Formula & Symmetry & System & Method & Remark & Result & lab value \\
\hline
Mg5ZnO6 & C2/m & -1% biaxial strain in the (001) plane & PBEsol+D3 & - & volume 9.2 Å³/atom & - \\
tetragonal MoCo & P4/mmm & - & DFT (r2SCAN) & without LO-TO splitting & top optical phonon 240 cm-1 & - \\
Ti3Pt3Ga2B & Amm2 & - & DFT (r2SCAN) & - & density of states within about 0.2 eV of the Fermi level 0.741 states/eV per atom & - \\
orthorhombic CrGeO4 & Cmmm & - & SevenNet-l3i5 (machine-learned potential) & without LO-TO splitting & top optical phonon 717 cm-1 & - \\
monoclinic BaPI & Cc & -1.2% (100) biaxial strain & SevenNet-l3i5 (machine-learned potential) & - & energy relative to the unstrained cell 0.875 meV/atom; mean in-plane stress, positive in tension -0.318 GPa & - \\
orthorhombic In3AlNSb3 & Pmm2 & +1% (001) biaxial strain & SCAN & - & density of states within about 0.2 eV of the Fermi level 0.150 states/eV per atom & - \\
trigonal PbSi3C3Sn & P3m1 & -1.6% (0001) biaxial strain & r2SCAN+rVV10 & doubtful: the k-mesh, or the interpolation on it, may be too coarse & density of states within about 0.2 eV of the Fermi level 0.164 states/eV per atom & - \\
ZrSnS2Se2 & - & sheet, -1% uniaxial strain along the shortest lattice vector & DFT (PBEsol) & - & transverse strain in the plane 0.248 % & - \\
CdNi2Br6 & - & sheet, +2% in-plane uniaxial strain perpendicular to the shortest lattice vector & DFT (PBEsol) & - & ionization energy 6.03 eV & - \\
Zn2PBr & P3m1 & - & LAK & - & theoretical band gap 0.43 eV & - \\
cubic Cs2TeI6 & Fm-3m & - & SevenNet-0+D3(BJ) (machine-learned potential) & - & volume 44.0 Å³/atom & - \\
orthorhombic PdAuSn8 & C222 & +2% (001) biaxial strain & DFT (PBE) & - & density of states within about 0.2 eV of the Fermi level 0.465 states/eV per atom; mean in-plane stress, positive in tension 1.567 GPa & - \\
rhombohedral YGaO3 & R-3c & keeping the YAlO3 lattice & DFT (PBE) & - & mean electron mass 0.59 m_e & - \\
tetragonal InBP2 & P-4m2 & - & DFT (r2SCAN) & without LO-TO splitting & top optical phonon 645 cm-1 & - \\
tetragonal Rh2Cu & I4/mcm & - & DFT (PBE) & - & energy of formation 0.28 eV/atom & - \\
kesterite Cu2ZnSnSe4 & - & -0.75% (001) biaxial strain & PBE0 & - & theoretical smallest direct gap 1.370 eV & unstrained Cu2ZnSnSe4 (kesterite, I-4): band gap 1.0 eV (approximate value) \\